[DFT-r2SCAN] SrRuSi2 (Cmcm), (061) surface: surface energy σ = 1.0 J m⁻²
[DFT-r2SCAN] rock-salt RbBr, (210) surface plane: surface energy σ = 0.2 J m⁻²
[DFT-r2SCAN] rhombohedral Ti₅Al₂CN₂ (No. 166), (0001) surface plane: surface energy σ = 2.3 J m⁻²
[r2SCAN+rVV10] tetragonal SrCu₂Sb₂ (No. 129), (111) surface plane: surface energy σ = 0.8 J m⁻²
[DFT-r2SCAN] orthorhombic Nb₃C (No. 59), (110) surface plane: surface energy σ = 2.8 J m⁻²
[DFT-r2SCAN] orthorhombic Ta₇B₄C₄ (No. 71), (001) surface plane: surface energy σ = 1.7 J m⁻²
[r2SCAN+rVV10] tetragonal AgZnGaTe₃ (No. 81), (103) surface plane (remark: may be polar): surface energy σ = 0.5 J m⁻²
[DFT-r2SCAN] β-LuBO₃, (101̄7) surface plane: surface energy σ = 1.2 J m⁻²
[DFT-r2SCAN] tetragonal Zr₅Au₃ (No. 123), (001) surface plane: surface energy σ = 1.5 J m⁻²
[r2SCAN+U] monoclinic RaCaCrF₇ (No. 14), (100) surface plane, nonmagnetic calculation: surface energy σ = 0.5 J m⁻²
[DFT-r2SCAN] trigonal Li₃BiS₃ (No. 162), (202̄1) surface plane: surface energy σ = 0.3 J m⁻²
[r2SCAN+rVV10] monoclinic Ag₂TeSe₂ (No. 12), (201̄) surface plane: surface energy σ = 0.4 J m⁻²